bare NiAl(110), ordered monolayer of the phosphonic acid C6H7O3P (R-PO(OH)2 → RPO3H* + ½ H2, R = phenyl), 4.33 molecules per nm², 2 per cell by r²SCAN+rVV10 on rev-vdW-DF2 geometries (remark: this kind of calculation missed its lab check; such changes were mostly too negative) → change in work function on coating -2.13 eV
surface obtained by adding 11.9 O atoms per nm² to bare Ru(0001), recoil ejection of O from the surface, outermost O atom with 3 O-Ru bonds to the surface, 5.392 eV recoil along the outward surface normal, 0.76 nm² cell, 0 K, single trajectory by r²SCAN molecular dynamics → gain in potential energy (at 7.06 fs) 1.73 eV, gain in potential energy (at 16.97 fs) 3.86 eV, gain in potential energy (at 32.61 fs) 4.52 eV, gain in potential energy (at 53.61 fs) 4.88 eV
transition state of the gas-phase ligand exchange V(N(CH3)2)4 + AlH3 → VH(N(CH3)2)3 + AlH2(N(CH3)2), doublet path, step 1 of 2 by ωB97X-D3(BJ) → Al-N distance (bond that the reaction forms) 3.55 Å, Al-N Mayer bond order (bond that the reaction forms) 0.04
a free-standing (100) film of 8 cation layers cut from tetragonal (P42/nmc) Hf0.5Zr0.5O2, indexed on a 3.6 × 3.6 × 5.2 Å cell, Hf and Zr in alternate planes, with 3 × (O added as a peroxide) on each face per 37 Å² cell by r²SCAN+rVV10 (remark: not checked against measurements; it may have no barrier to the lower form; only metastable) → mean cation Bader charge in cation layer 7 (counted from the face with the higher vacuum level) 2.65 e, mean cation Bader charge in cation layer 8 (counted from the face with the higher vacuum level) 2.62 e
amorphous In-Ga oxide (In:Ga = 1:1), Ga atom (with a share of the trapped electrons; neighbours O at 1.83, 1.85 and 1.94 Å; nearest metal In at 2.57 Å; 1.59 Å from the defect) at an O vacancy (charge 0; the missing O was bonded to 1 In and 2 Ga; nearest metals In at 1.3 Å, Ga at 1.6 Å, In at 3.5 Å, Ga at 3.5 Å and Ga at 3.5 Å) by HSE06 ΔSCF on r²SCAN geometries (remark: not checked against measurements; a learned potential made the glass; includes a lasting rearrangement of the glass) → core-level Ga 2p binding-energy shift (relative to its element's mean in the defect-free film) -0.32 eV
amorphous InGaO_x (In/Ga = 2/1), Ga atom (bonded to 4 O; 2.32 Å from the defect) at interstitial H (charge -1; as H on metal; nearest metals In at 1.9 Å, In at 1.9 Å, Ga at 2.3 Å, In at 3.2 Å and Ga at 3.3 Å) by HSE06 on r²SCAN geometries (remark: such values missed their lab check; a learned potential made the glass; usually not the lowest form at this charge; the sign means little, as η is near 1) → quadrupole coupling C_Q of ⁷¹Ga 13.5 MHz
SiO2-on-Si3N4 structure, Si atom (bonded to 4 N at 1.71 to 1.84 Å; 3.1 Å from the defect's centre; 6.9 Å into the amorphous Si3N4 from the other interface) at an N vacancy (charge -2; spin moment 1 μB; 4.6 Å into the amorphous Si3N4 from the interface) in a stack by PBEsol ΔSCF on HSE06 geometries (remark: atoms' shifts narrowly missed their lab check; one small model of the interface; atoms move off their sites; the frozen core made Si's shifts 12% too large in test molecules) → initial-state part of the Si 2p shift (relative to the same atom without the defect) -1.18 eV, final-state (screening) part of the Si 2p shift (relative to the same atom without the defect) -0.07 eV
fivefold site of ScF3(100), ligand transfer F* + HBr → Br* + HF, which hands Br to a top Sc atom (originally bonded to 5 F), 1.62 nm² surface cell by RPBE//r²SCAN+rVV10 (remark: r2SCAN+rVV10 missed its lab check on barriers; a higher saddle may lie on the way; a lower path may exist; the saddle covers only a later part of the step; the saddle may be that of another motion) → activation barrier (from the start of the path) 0.70 eV, transition-state energy (relative to the separated reactants) 0.38 eV
diamond (carbon), complex of a substitutional Be impurity and a substitutional S impurity, charge -1, spin 1/2, about Cs symmetry, nucleus: C with 3 C at 1.51 to 1.55 Å and 1 S at 1.70 Å, 1.7 Å from the atom with the most spin, mean of 2 alike by HSE06 hybrid DFT → isotropic ¹³C hyperfine coupling a 70.7 MHz, axial ¹³C hyperfine coupling b (A∥ = a + 2b) 4.29 MHz, net spin on the atom (in its Voronoi cell) 0.055 electrons, net s spin on the atom (in its PAW sphere) 0.009 electrons, net p spin on the atom (in its PAW sphere) 0.016 electrons
low-density non-crystalline InGaZnO4 (mass density 5.53 g/cm³), In atom (with a share of the trapped electrons; neighbours O at 2.12, 2.18, 2.25 and 2.41 Å; nearest metal In at 2.84 Å; 1.97 Å from the defect) at an O vacancy with one H 2.5 Å away (charge -1; as H on metal; the missing O was bonded to 4 In; the metals nearest to the vacant site are In at 1.9 Å, In at 2.0 Å, In at 2.5 Å, In at 2.7 Å and Ga at 3.6 Å) by HSE06 ΔSCF on r²SCAN geometries (remark: not checked against measurements; a learned potential made the glass; metals trap two of the electrons, and in HSE06 such forms are almost never as stable as charge +1; includes a lasting rearrangement of the glass; without the cell's charged background, about 0.2 eV higher per unit of positive charge) → core-level In 3d binding-energy shift (relative to its element's mean in the defect-free film) -0.34 eV
gaseous ZrCl3(NEtMe), name: trichloro(ethylmethylamido)zirconium by G0W0@ωB97X-D3(BJ)//ωB97X-D3(BJ) (remark: not checked against measurements) → binding energy of occupied level 7 (counted from the highest, with levels of like energy grouped) 12.4 eV, binding energy of occupied level 8 (counted from the highest, with levels of like energy grouped) 12.8 eV, binding energy of occupied level 9 (counted from the highest, with levels of like energy grouped) 13.1 eV, binding energy of occupied level 10 (counted from the highest, with levels of like energy grouped) 13.4 eV, binding energy of occupied level 11 (counted from the highest, with levels of like energy grouped) 13.8 eV, binding energy of occupied level 12 (counted from the highest, with levels of like energy grouped) 14.7 eV
non-polar orthorhombic (Pbcn) HfO2 with Gd on 6.25% of the cation sites and F on 3.12% of the anion sites, stress-free, one quasi-random Hf30Gd2O62F2 cell by r²SCAN+rVV10 → volume per cation site 36.70 Å³
La2Si2O7 with an amorphous structure, reaction Si-O + HCl → Si-Cl + H-O of one molecule with one Si-O bond, at one 1.6 Å bond chosen for a low-energy saddle point, where the Si under attack has 4 O neighbours and the leaving O has 1 Si and 2 La, its other bonds lying at 95° and 116° to this one by r²SCAN+rVV10 (remark: this method missed its lab check on reaction energies; a learned potential made the glass; other bonds change too; the search is unsure in glasses with a metal; the molecule falls apart with no barrier; the attacked bond doesn't fully break) → reaction energy (from the free gas and the empty glass, negative if favourable) 0.32 eV
ScBr3 adsorbed on the (111) face of Al3Sc terminated by both aluminum and scandium and already bearing 10.3 scandium adatoms per square nanometer, surface cell area 1.16 nm² by RPBE//rev-vdW-DF2 (remark: the same calculation in rev-vdW-DF2 missed its lab check on clean surfaces; an adsorbed state may be short-lived; it may split as it lands) → adsorption energy (negative if bound) -3.45 eV, change in adsorption energy from the clean surface (positive if weaker) -1.47 eV
(101)-oriented alpha-cristobalite SiO2 with 4.9 Q3 Si-OH surface sites per nm², band of the antisymmetric C-H stretch of CH3 bonded to Si (6 modes per cell) at the reacting site before the step O-SiMe3* + [AlMe2(OiPr)]2 → O-Al2Me3(OiPr)2* + SiMe4 (earlier: SiMe3(NMe2) binds at O-H and loses NMe2 as HNMe2), cell area 1.6 nm² by r²SCAN+rVV10 (remark: such values missed their lab check in r2SCAN+rVV10) → harmonic wavenumber (intensity-weighted mean) 3094 cm-1, anharmonic wavenumber (Morse estimate) 2968 cm-1, harmonic wavenumber with D in place of H 2288 cm-1
non-crystalline In–Ga–Zn oxide with [In]:[Ga]:[Zn] = 2:1:2, O atom (bonded to 3 In and 1 Ga; 3.13 Å from the defect) at an O vacancy (charge +2; the missing O was bonded to 2 In and 1 Ga; nearest metals Ga at 2.0 Å, In at 2.2 Å, In at 2.5 Å, Ga at 3.3 Å and Zn at 3.6 Å) by r2SCAN meta-GGA (remark: such values missed their lab check; a learned potential made the glass; includes a lasting rearrangement of the glass) → quadrupole coupling C_Q of ¹⁷O 2.54 MHz, field-gradient asymmetry η 0.64
IrSi (iridium monosilicide) in Pnma, one extra Nb atom, on an Ir site, having kicked out the Ir atom by r2SCAN meta-GGA → Bader charge of Nb 1.54 e, magnetic moment of Nb 0 μB, relaxation volume 25.5 Å³, shortest Nb-Ir distance 2.63 Å, shortest Nb-Si distance 2.65 Å
In-site-doped In2O3 (Ia-3) with [Mo]/([Mo] + [In]) = 1.56% (4.8×10²⁰ cm⁻³), periodic neutral impurity centers of point group -3, first coordination shell of 6 O, pristine r2SCAN lattice vectors, non-SOC calculation by LAK on r²SCAN geometries (remark: not checked against measurements; another form is close in energy, and other methods may prefer it; dopant states pin the Fermi level, so the carrier count is an estimate) → mean energy of the majority-spin Mo d level in the conduction band (above the valence band edge) 2.28 eV, bottom of the majority-spin Mo d level in the conduction band (above the valence band edge) 2.12 eV, top of the majority-spin Mo d level in the conduction band (above the valence band edge) 2.35 eV, filling of the majority-spin Mo d level in the conduction band 93 %, share on Mo of the majority-spin Mo d level in the conduction band 77 %
bare GaP(110) surface, etch step NF3(g) → F (on 1 Ga) + NF2 (on 1 P) (NF3 breaking its N-F bond), 1.25 nm² surface cell by transition-state theory on HSE06-D3(BJ)//r²SCAN+rVV10 (remark: not checked against measurements) → log10 of the rate of crossing the barrier in s⁻¹ (from the gas at 1 Torr, per free site, 25 °C) -1.2, log10 of the rate of crossing the barrier in s⁻¹ (from the gas at 1 Torr, per free site, 250 °C) 0.4, log10 of the rate of crossing the barrier in s⁻¹ (from the gas at 1 Torr, per free site, 600 °C) 1.4, log10 of the rate constant of crossing the barrier in s⁻¹ (from the adsorbed state, 25 °C) 6.7, log10 of the rate constant of crossing the barrier in s⁻¹ (from the adsorbed state, 250 °C) 9.2
hydroxylated monoclinic HfO2 (-111) with terminal and bridging OH densities of 2.3 and 2.3 nm⁻² respectively, reaction O-H* + SnBr4 → O-SnBr3* + HBr (first ligand exchange), 1.31 nm² supercell by HSE06-D3(BJ)//r²SCAN+rVV10 → calculated gap of the thin slab with its surface states (before the step) 5.93 eV, highest occupied level of the slab (before the step, relative to vacuum) -7.75 eV, lowest unoccupied level of the slab (before the step, relative to vacuum) -1.82 eV, calculated gap of the thin slab with its surface states (after the step, with any gaseous product gone) 4.28 eV, highest occupied level of the slab (after the step, with any gaseous product gone, relative to vacuum) -7.90 eV, lowest unoccupied level of the slab (after the step, with any gaseous product gone, relative to vacuum) -3.62 eV
reaction Rh(CH2CHCH2)(CO)2* → Rh(CH2CHCH)(CO)2* + H* on Si-terminated MnP-type RhSi(011) (axes b < a < c) precovered with 12.6 H per nm², surface cell area 1.58 nm² by r²SCAN+rVV10//rev-vdW-DF2 (remark: the same calculation in rev-vdW-DF2 missed its lab check on clean surfaces' barriers; the layer rearranges into a higher form than its reference, and a lower one may exist) → activation barrier from the adsorbed reactant 2.12 eV, energy of the transition state relative to the gas-phase reactant 0.28 eV, energy of the transition state less that on the clean surface, both relative to the gas 1.97 eV
gaseous MoF3Cl, name: chlorotrifluoromolybdenum by binary-encounter-Bethe (BEB) theory on G0W0 levels//ωB97X-D3(BJ) (remark: not checked against measurements) → electron-impact ionization rate coefficient (Maxwellian electrons, kT = 2 eV) 1.4e-16 m³/s, electron-impact ionization rate coefficient (Maxwellian electrons, kT = 3 eV) 1.3e-15 m³/s, electron-impact ionization rate coefficient (Maxwellian electrons, kT = 5 eV) 1e-14 m³/s, electron-impact ionization rate coefficient (Maxwellian electrons, kT = 10 eV) 6.2e-14 m³/s
perovskite SrZrO3 with 1 Mg for Zr and 2 Ta for Zr in 8 formula units, lowest arrangement found, stress-free, space group P-1 by HSE06 on r²SCAN+rVV10 geometries (remark: not checked against measurements) → calculated band gap 4.86 eV
non-crystalline In–Ga–Zn oxide with [In]:[Ga]:[Zn] = 2:3:1, O atom (bonded to 1 In and 2 Ga; 2.60 Å from the defect) at an O vacancy (charge +2; the missing O was bonded to 3 In and 1 Ga; nearest metals In at 2.4 Å, In at 2.4 Å, In at 2.5 Å, Ga at 2.6 Å and Ga at 2.6 Å) by r2SCAN meta-GGA (remark: not checked against measurements; a learned potential made the glass; includes a lasting rearrangement of the glass; without the cell's charged background, about 0.2 eV higher per unit of positive charge; with the core hole its sign may differ) → initial-state O 1s binding-energy shift (relative to its element's mean in the defect-free film) -0.30 eV, initial-state O 1s binding-energy shift (relative to the same atom without the defect) -0.03 eV